formula	case	functional	remark	Ru 3d5/2 core-level binding energy (CLBE, Fermi-level reference, aligned to one measured peak) [eV]	Ru 3d5/2 core-level shift with respect to the substrate line [eV]	Ru 3d5/2 initial-state shift vs. the substrate line [eV]	final-state (screening) contribution to the Ru 3d5/2 binding energy shift from the substrate line [eV]
bare Ru(0001)	surface Ru atom (bonded to 9 Ru, and to C and Co of the adsorbate; level with the adsorbate-free surface's top heavy atom) beside intact adsorbed Co(CO)3(NO), coverage 0.99 per nm²	r2SCAN ΔSCF on r2SCAN+rVV10 geometries	its lab check passed, but had no case like this; partly dissociated, with a bond stretched by over 18%	279.69	-0.30	-0.32	0.02